According to GGA-PBEsol, Ti6Si3N2 (C2/m) has a formation energy of -1.02 eV/atom.